{"compound": "monoclinic magnesium mercury ruthenium selenide Mg3Hg12RuSe16", "space_group": "Cm, No. 8", "method": "r²SCAN+rVV10", "largest atomic moment [μB]": 1.36, "magnetisation [T]": 0.00, "size of the spin polarisation at Fermi level [%]": 0.00}
{"compound": "triclinic thallium barium chromium fluoride TlBa8Cr7F40", "space_group": "P1, No. 1", "method": "r²SCAN+U", "volume [Å³/atom]": 14.2}
{"compound": "rock salt europium monoxide", "method": "r²SCAN", "largest atomic moment [μB]": 6.65, "magnetisation [T]": 2.53, "size of the spin polarisation at Fermi level [%]": 84, "lead of parallel spins over the best other order [meV per magnetic atom]": 43, "experiment": "ordered moment 6.9 μB (rock salt, for Eu), saturation magnetisation 2.4 T (NaCl type, approximate)"}
{"compound": "hexagonal lanthanum nickel phosphide La2Ni12P7", "space_group": "P-6, No. 174", "system": "(10-10) surface, NM calculation", "method": "r²SCAN", "surface energy [J/m2]": 1.17}
{"compound": "monoclinic lithium tantalum oxide Li5TaO5", "space_group": "C2/m, No. 12", "method": "HSE", "volume [Å³/atom]": 9.7}
{"compound": "hexagonal scandium palladium germanide ScPdGe", "space_group": "P-62m, No. 189", "system": "(20-21) surface", "method": "r²SCAN", "surface energy [J/m2]": 1.44}
{"compound": "orthorhombic lithium iron nitride", "space_group": "Ibam, No. 72", "system": "(011) surface", "method": "r²SCAN", "remark": "perhaps lowered by a distortion", "surface energy [J/m2]": 1.53}
{"compound": "tetragonal manganese vanadium oxide MnV2O4", "space_group": "I4_1/amd, No. 141", "system": "(103) surface", "method": "r²SCAN", "surface energy [J/m2]": 1.48}
{"compound": "orthorhombic FeGaAl intermetallic", "space_group": "Pmmm, No. 47", "method": "r²SCAN", "elongation of the equilibrium shape": 1.01, "flatness of the equilibrium shape": 1.01, "mean surface energy of the equilibrium shape [J/m²]": 1.59, "formation energy of a 5 nm particle [eV per atom]": 0.023, "sphericity of the equilibrium shape": 0.94}
{"compound": "cubic Zr3Ru4In intermetallic", "space_group": "Im-3m, No. 229", "system": "(110) surface", "method": "r²SCAN", "remark": "on the ZrRu side of (110), next to Ru and Zr", "energy of H2O's fragments side by side in r2SCAN [eV]": -2.88}
{"compound": "LiTi2Ir3", "space_group": "P-3m1", "method": "r²SCAN", "formation energy [eV/atom]": -0.87}
{"compound": "FeSi4P4", "space_group": "P1", "method": "r²SCAN", "static permittivity that screens a point charge": 17.9}
{"compound": "hexagonal Y3Mg2Pd3 intermetallic", "space_group": "P6_3/mcm, No. 193", "method": "r²SCAN", "density [g/cm³]": 6.04, "energy above competing phases [meV/atom]": 19, "cohesive energy [eV/atom]": 4.24, "states at Fermi level [per eV per atom]": 0.72}
{"compound": "tetragonal silver cadmium tin telluride Ag2CdSnTe4", "space_group": "I-42m, No. 121", "system": "neutral silver monovacancy, under silver-rich conditions", "method": "r²SCAN+rVV10", "formation energy [eV]": 0.27}
{"compound": "cubic Ni2CuSn intermetallic", "space_group": "Fm-3m, No. 225", "method": "r²SCAN", "density [g/cm³]": 9.61, "energy above competing phases [meV/atom]": 42, "cohesive energy [eV/atom]": 4.18, "states at Fermi level [per eV per atom]": 0.51}
{"compound": "Ti2MoIr", "space_group": "Fm-3m", "method": "LDA", "volume [Å³/atom]": 14.4}